Simulation summary

hydroxylated wurtzite ZnO(0001), with 5.6 bridging OH per nm², reaction O-H* + Sn(OMe)4 → O-Sn(OMe)3* + MeOH (first ligand exchange), 1.08 nm² cell | HSE06-D3(BJ)//r2SCAN+rVV10 (remark: r2SCAN+rVV10 missed its lab check on barriers; other bonds change too; the polar slab has an unscreened field) | activation energy with respect to the adsorbed reactant: 0.65 eV | overall energy barrier including desorption (largest rise from any state to a later one): 1.21 eV
Si0.5Ge0.5(100)-2×1 surface with one chlorine atom bonded to each end of every dimer, reaction Cl* + SiHCl3 → H* + SiCl4, 1.22 nm² cell | rev-vdW-DF2//r2SCAN+rVV10 (remark: r2SCAN+rVV10 missed its lab check on barriers; one random arrangement of the alloy) | energy barrier with respect to the adsorbed state: 1.66 eV | apparent barrier (transition state vs. separated reactants): 1.41 eV
clean W(110), reaction Mo(C6H6)2 → Mo(C6H6)* + C6H6* at a full inhibitor layer of acetic acid (bound by AcOH → C2H3O2* + ½ H2; 7.4 per nm²), 1.48 nm² cell | optB88-vdW//r2SCAN+rVV10 (remark: not checked against measurements; a surface atom is drawn up, over an unknown barrier; from a constrained structure, not a true saddle; includes a rearrangement of the surface; its electronic state is in doubt; the inhibitors move aside, over an unknown barrier) | energy barrier with respect to the adsorbed state: 9.18 eV
otherwise H-covered Ge(110), reaction Si3H8(g) → Si2H5* + SiH3* (dissociative adsorption) at two bonded surface atoms (bare Ge and bare Ge), 1.36 nm² cell | r2SCAN+rVV10 (remark: this method missed its lab check on barriers) | activation energy with respect to the adsorbed reactant: 0.81 eV | apparent activation energy (TS relative to the separated reactants): 0.27 eV | reverse activation energy: 2.26 eV | overall kinetic barrier (largest cumulative energy climb between any state and a later one): 0.81 eV
a-SiO2 with 4.1 OH/nm², reaction O-H* + AlCl3 → O-AlCl2* + HCl (first ligand exchange), 1.45 nm² cell | ωB97M-V//r2SCAN+rVV10 with a CCSD(T) cluster correction (remark: r2SCAN+rVV10 missed its lab check on barriers; a lower path may exist; one patch of a glass that a learned potential made) | activation energy with respect to the adsorbed reactant: 0.88 eV | apparent activation energy (TS relative to the separated reactants): -0.95 eV | energy barrier of the reverse surface reaction, from adsorbed products: 0.23 eV | overall energy barrier including desorption (largest rise from any state to a later one): 0.88 eV
H-capped silicon (100)-(2×1) surface, one H on each atom of the dimers, reaction SiH3(NSi2H6) → SiH3* + NSi2H6* (opening one of the surface's Si-Si bonds), 1.18 nm² cell | HSE06-D3(BJ)//r2SCAN+rVV10 (remark: r2SCAN+rVV10 missed its lab check on barriers) | energy barrier with respect to the adsorbed state: 1.74 eV | apparent barrier (transition state vs. separated reactants): 1.10 eV
NiAl(110) at a terrace Cl density of 1.1 per nm², etch step *AlCl + *Cl → AlCl2(g) (the Al is an adatom, and takes Cl from the terrace), 0.92 nm² cell | RPBE//r2SCAN+rVV10 (remark: not checked against measurements; a higher saddle may lie on the way) | activation energy: 0.02 eV | transition-state energy relative to the adsorbed products: 0.57 eV
β-Si3N4(0001) with 6.0 NH2 and 6.0 NH per nm², etch step (*N)2Si(OH)2 + H2O(g) → (*N)Si(OH)3 + *NH (H2O breaking the Si-N back bond; once the site has reacted with 1 H2O; the site also has a dative bond to *NH2), 1.50 nm² cell | rev-vdW-DF2//r2SCAN+rVV10 (remark: r2SCAN+rVV10 missed its lab check on barriers; a higher saddle may lie on the way; a lower path may exist) | reaction barrier with respect to the adsorbed reactant: 1.18 eV | energy of the transition state relative to the isolated reactants: 0.62 eV
bare TiN(100) surface, reaction InCp → In* + C5H5* (InCp = (cyclopentadienyl)indium), 1.16 nm² cell | optB88-vdW//r2SCAN+rVV10 (remark: r2SCAN+rVV10 missed its lab check on barriers; a lower path may exist; its electronic state is in doubt) | energy barrier with respect to the adsorbed state: 0.41 eV
a-HfO2 (6.7 OH/nm²), reaction Hf(NEtMe)4 → HfC12H32N4(H)* (in which the surface's O-H bond parts, with what it took from the surface in brackets; Hf(NEtMe)4 = tetrakis(ethylmethylamido)hafnium) at a full inhibitor layer of acetylacetone (enol) (bound by Hacac + OH* → C5H7O2* + H2O; 3.3 per nm²), less one molecule per cell,, 1.19 nm² cell | HSE06-D3(BJ)//r2SCAN+rVV10 (remark: not checked against measurements; crowded by its periodic images; one patch of a glass that a learned potential made) | energy barrier with respect to the adsorbed state: 1.19 eV
Cu2O(100) model of the Cu native oxide, with 5.6 bridging OH sites per nm², reaction MoO2Br2 → MoO2Br* + Br* (with one of the surface's OH pulled off it and onto the Mo), 1.43 nm² cell | optB88-vdW//r2SCAN+rVV10 (remark: r2SCAN+rVV10 missed its lab check on barriers; an electron probably moves on adsorption; its electronic state is in doubt) | energy barrier with respect to the adsorbed state: 0.34 eV
hydroxyl-covered α-Al2O3(0001) surface bearing 15.3 bridging OH groups nm⁻², reaction O-H* + MgCp2 → O-Mg(C5H5)* + CpH (first ligand exchange), 1.37 nm² cell | ωB97M-V//r2SCAN+rVV10 (remark: r2SCAN+rVV10 missed its lab check on barriers; a higher saddle may lie on the way) | activation energy with respect to the adsorbed reactant: 0.70 eV | apparent activation energy (TS relative to the separated reactants): -0.41 eV | backward barrier from an intermediate: 0.85 eV | overall energy barrier including desorption (largest rise from any state to a later one): 0.91 eV
clean Co(0001), reaction MoCl5 → MoCl4* + Cl* at a full inhibitor layer of acetic acid (bound by AcOH → C2H3O2* + ½ H2; 6.8 per nm²), 1.47 nm² cell | r2SCAN+rVV10 (remark: not checked against measurements; from a constrained structure, not a true saddle; the adsorbed precursor is ionized, so this holds only at about one per cell; the inhibitors move aside, over an unknown barrier) | energy barrier with respect to the adsorbed state: 1.38 eV
otherwise H-terminated Ge(001)-(2×1) with one Sn atom as the dimer partner of the first atom, reaction Cl* + H* → HCl(g) (recombinative desorption) at neighbouring atoms of two dimers in one row (Ge-Cl and Ge-H), 2.56 nm² cell | RPBE//r2SCAN+rVV10 (remark: r2SCAN+rVV10 missed its lab check on barriers; no saddle was found) | activation energy: 1.58 eV
Au(111) with a terrace F coverage of 7.7 nm⁻², etch step *AuF + *F → AuF2(g) (the Au is an adatom, and takes F from the terrace), 1.16 nm² cell | RPBE//r2SCAN+rVV10 (remark: not checked against measurements; the initial surface has a lower form) | activation energy: 0.02 eV
bare GaSb(110) surface, reaction As (adatom) + Sb (top layer) → As (top layer) + Sb (adatom) (an adatom's exchange into the top layer), 1.58 nm² cell | RPBE//r2SCAN+rVV10 (remark: not checked against measurements; a lower path may exist) | activation energy: 0.63 eV | reverse activation energy: 0.89 eV | overall kinetic barrier (largest cumulative energy climb between any state and a later one): 0.75 eV
otherwise clean GaAs(001)-c(4×4)α, reaction C2H5* → H* + C2H4(g) (β-hydride elimination; the group's β H atom goes to a surface Ga atom that is two bonds from its site) at the two atoms of one dimer (Ga-C2H5 and bare As), the dimer is the middle one of its block, 1.28 nm² cell | r2SCAN+rVV10 (remark: not checked against measurements; a lower path may exist) | activation energy: 1.67 eV | energy barrier of the reverse surface reaction, from adsorbed products: 0.46 eV | overall energy barrier including desorption (largest rise from any state to a later one): 1.84 eV
clean Ir(111), reaction Ru(tmm)(CO)3 → Ru(tmm)(CO)2* + CO* (Ru(tmm)(CO)3 = tricarbonyl(trimethylenemethane)ruthenium), 1.02 nm² cell | r2SCAN+rVV10 (remark: this method missed its lab check on barriers; the adsorbed molecule has a nearly broken bond) | energy barrier with respect to the adsorbed state: 0.40 eV
otherwise hydrogen-terminated 4H-SiC(0001) surface with steps one bilayer high, reaction GeH4(g) → GeH3* + H* (dissociative adsorption; GeH3 goes to the C atom and H to the Si atom) at an atom of a step's edge and a top atom bonded to it (bare C and bare Si), 2.62 nm² cell | ωB97M-V//r2SCAN+rVV10 (remark: r2SCAN+rVV10 missed its lab check on barriers) | activation energy with respect to the adsorbed reactant: 0.31 eV | apparent activation energy (TS relative to the separated reactants): -0.19 eV | reverse activation energy: 2.43 eV
monoclinic ZrO2(-111) ALD starting surface with 4.5 bridging hydroxyls (OH) per nm², reaction O-H* + SiH(NMe2)3 → O-SiH(NMe2)2* + HNMe2 (first ligand exchange), 1.33 nm² cell | rev-vdW-DF2//r2SCAN+rVV10 (remark: r2SCAN+rVV10 missed its lab check on barriers; a more strongly bound state lies off this path) | activation energy with respect to the adsorbed reactant: 0.57 eV
a-Si2N2O with NH2, OH and NH surface densities of 1.7, 3.4 and 3.4 nm⁻², reaction O-H* + AsH3 → O-AsH2* + H2, 1.18 nm² cell | HSE06-D3(BJ)//r2SCAN+rVV10 (remark: r2SCAN+rVV10 missed its lab check on barriers; its edge-sharing tetrahedra may be unusually reactive; one patch of a glass that a learned potential made; the slab has a lower form) | energy barrier with respect to the adsorbed state: 2.45 eV | apparent barrier (transition state vs. separated reactants): 2.06 eV
a-InGaZnO4 with 6.9 OH/nm², etch step HF(g) → F (on 1 Ga) + H (on 1 O) (HF splitting its H-F bond, starting over Ga and O), 1.16 nm² cell | HSE06-D3(BJ)//r2SCAN+rVV10 (remark: not checked against measurements; one patch of a glass that a learned potential made; the surface is metastable, as it has a lower form) | reaction barrier with respect to the adsorbed reactant: 0.40 eV | energy of the transition state relative to the isolated reactants: -0.39 eV | reverse activation energy: 0.39 eV
borophosphosilicate glass (Si28B6P4O75, B:P:Si = 3:2:14), reaction Si-O + NH3 → Si-NH2 + H-O of one molecule with one Si-O bond, at the bond with the lowest transition state found | rev-vdW-DF2 on r2SCAN+rVV10 geometries (remark: barely checked against measurements; the glass is a bond-switching model; probably about 0.2 eV too low, to judge by coupled cluster on molecules) | ΔE‡ relative to the molecule's lowest minimum beside the bond: 0.61 eV
GaN (10-10) surface, NH2:Ga = 1:1 and H:N = 1:1 in the top layer, NH2 on Ga and H on N, reaction N-GaMe2* + NH3 → N-GaMe(NH2)* + CH4 (co-reactant's ligand exchange; following N-H* + GaMe3 → N-GaMe2* + CH4; the grafted Ga is bonded to one N and one NH2 of the surface), 0.99 nm² cell | RPBE//r2SCAN+rVV10 (remark: r2SCAN+rVV10 missed its lab check on barriers) | activation energy with respect to the adsorbed reactant: 2.03 eV | apparent activation energy (TS relative to the separated reactants): 1.95 eV | energy barrier of the reverse surface reaction, from adsorbed products: 2.31 eV
bare GaN(10-10) surface, reaction Ge (adatom) + Ga (top layer) → Ge (top layer) + Ga (adatom) (an adatom's exchange into the top layer), 1.32 nm² cell | RPBE//r2SCAN+rVV10 (remark: not checked against measurements) | activation energy: 1.12 eV | reverse activation energy: 1.74 eV
clean Cu(111), reaction Co(CO)3(NO) → Co(CO)2(NO)* + CO*, 0.88 nm² cell | optB88-vdW//r2SCAN+rVV10 (remark: r2SCAN+rVV10 missed its lab check on barriers) | energy barrier with respect to the adsorbed state: 0.09 eV | apparent barrier (transition state vs. separated reactants): -0.43 eV
AlN(0001), with NH2 on three in four of the top Al atoms and NH3 on the rest, reaction N-H* + MoOF4 → N-MoF4(OH)*, 1.00 nm² cell | optB88-vdW//r2SCAN+rVV10 (remark: r2SCAN+rVV10 missed its lab check on barriers; a lower path may exist; includes a surface proton's move; other bonds change too; the polar slab has an unscreened field) | energy barrier with respect to the adsorbed state: 0.79 eV
pristine CoSi2(111) with its top three atomic layers stacked Si/Co/Si, etch step Cl2(g) → 2 Cl (each on 1 Co and 1 Si) (Cl2 breaking its Cl-Cl bond), 1.10 nm² cell | r2SCAN+rVV10 (remark: not checked against measurements; no saddle was found; the barrier from the intact adsorbed state is unknown) | reaction barrier with respect to the path's starting point: 0.00 eV
clean Mo(110), reaction Mo(PhEt)2 → Mo(PhEt)* + PhEt* (Mo(PhEt)2 = bis(ethylbenzene)molybdenum), 1.12 nm² cell | RPBE//r2SCAN+rVV10 (remark: r2SCAN+rVV10 missed its lab check on barriers; a higher saddle may lie on the way; crowded by its periodic images; the adsorbed molecule has a nearly broken bond; the saddle may be that of another motion) | energy barrier with respect to the adsorbed state: 0.13 eV
a-TiO2 (4.1 OH/nm²), reaction aniline → aniline* (which only swaps a proton with the surface), 1.46 nm² cell | optB88-vdW//r2SCAN+rVV10 (remark: r2SCAN+rVV10 missed its lab check on barriers; one patch of a glass that a learned potential made; the saddle may be that of another motion; the step only swaps a proton, and leaves the molecule whole) | energy barrier with respect to the adsorbed state: 1.22 eV | apparent barrier (transition state vs. separated reactants): -0.14 eV